First-principles data

HfIr2In (I4/mmm) was studied in PET-MAD-S 1.6 (machine-learned potential), where its average volume per atom equals 16.9 Å³/atom.